Computed values

Y₂La₃Cd (P4/mmm, tetragonal) by vdW-DF-cx (remark: doubtful: it includes the strain energy of another functional's geometry) -> formation energy -0.08 eV atom⁻¹
Ni₅Co (Cmmm, orthorhombic) by r2SCAN+rVV10 -> formation energy 0.00 eV atom⁻¹
InAu2ZnGa (P3m1) by PET-MAD-S 1.6 (machine-learned potential) -> formation energy -0.18 eV atom⁻¹
RhTiAs (F-43m, cubic) by LAK -> formation energy -0.93 eV atom⁻¹
Ag2Hg2Sc2TeS5 (P1) by BEEF-vdW (remark: doubtful: it includes the strain energy of another functional's geometry) -> formation energy -0.73 eV atom⁻¹
ordered Ga₀.₅Al₀.₅As₀.₅Sb₀.₅ (P3m1, trigonal) by PET-MAD-S 1.6 (machine-learned potential) -> formation energy -0.36 eV atom⁻¹
ordered Na₀.₅Rb₀.₅TaS₂ (P-3m1, trigonal) by WC (remark: doubtful: it includes the strain energy of another functional's geometry) -> formation energy -1.22 eV atom⁻¹
CsYLuF7 (Amm2) by PET-MAD-S 1.6+D3(BJ) (machine-learned potential) -> formation energy -4.22 eV atom⁻¹
potassium dichloroiodate (KICl₂) (P6₃/mmc, hexagonal) by PBEsol -> formation energy -1.19 eV atom⁻¹
LaPd3Au2 (P6/mmm) by r²SCAN -> formation energy -0.66 eV atom⁻¹
Sr₅AsP₇ (Cm, monoclinic) by r2SCAN+D4 (remark: doubtful: it includes the strain energy of another functional's geometry) -> formation energy -1.05 eV atom⁻¹
KBO2 (I-42d) by RPA@r2SCAN -> formation energy -2.29 eV atom⁻¹; vs observed: KBO2 (phase not stated): formation enthalpy -995 kJ/mol (single crystal, 298.15 K, extrapolated from K2O-B2O3 mixtures of lower K2O content, solution calorimetry)
HfPd2Al (P63/mmc) by LDA (remark: doubtful: it includes the strain energy of another functional's geometry) -> formation energy -0.87 eV atom⁻¹
MgZrO3 (R-3c) by LAK (remark: doubtful: it includes the strain energy of another functional's geometry) -> formation energy -3.36 eV atom⁻¹
ordered MgSn₀.₅Ge₀.₅N₂ (Pmn2₁, orthorhombic) by r2SCAN+D3(BJ)-ATM (remark: doubtful: it includes the strain energy of another functional's geometry) -> formation energy -0.64 eV atom⁻¹
ordered LaAuZn₂In₀.₅Ga₀.₅ (C222, orthorhombic) by SevenNet-0 (machine-learned potential) -> formation energy -0.54 eV atom⁻¹
Cu₂MgSiTe₄ (I-42m, tetragonal) by PBEsol -> formation energy -0.23 eV atom⁻¹
PtRh (Pm-3m, cubic) by HSE06 -> formation energy 0.17 eV atom⁻¹
SnInCu₂Pd₂ (I4mm, tetragonal) by vdW-DF-cx (remark: doubtful: it includes the strain energy of another functional's geometry) -> formation energy -0.22 eV atom⁻¹
VNb₅ (C2/m, monoclinic) by PET-OMAD-S (machine-learned potential) -> formation energy 0.03 eV atom⁻¹
PtPd₂Mn (P4/mmm, tetragonal) by r²SCAN -> formation energy -0.43 eV atom⁻¹
ordered AlSb₀.₇₅As₀.₂₅ (R-3m, rhombohedral) by PBEsol -> formation energy -0.04 eV atom⁻¹
SrSb₂Sc₂O₇ (R32, rhombohedral) by r2SCAN+D3(BJ) -> formation energy -2.63 eV atom⁻¹
TaTlF₆ (R-3m, rhombohedral) by r²SCAN -> formation energy -3.20 eV atom⁻¹